Crystal & Symmetry & Case & Theory & Remark & Result \\
\hline
Ca3Cu7NiSn4 & P63mc & - & DFT-PBE & - & maximum local spin moment 0.000 Bohr magnetons \\
KVSe$_2$ & #160 & - & DFT-PBE & - & density of electronic states g(E) within roughly 0.2 eV on either side of the Fermi level 1.063 states/eV per atom; Fermi-surface average of v$_F$ 0.935 10⁵ m/s; degree of spin polarisation around E$_F$ 100 %; maximum local spin moment 1.874 Bohr magnetons \\
FeCoPtNi & #47 & P = 6 GPa & WC & - & density of electronic states g(E) within roughly 0.2 eV on either side of the Fermi level 0.694 states/eV per atom; degree of spin polarisation around E$_F$ -46.09 %; maximum local spin moment 2.816 Bohr magnetons \\
Ba3NBi & P63/mmc & - & DFT (r2SCAN) & doubtful: it includes the strain energy of another functional's geometry & formation enthalpy -1.00 eV/atom \\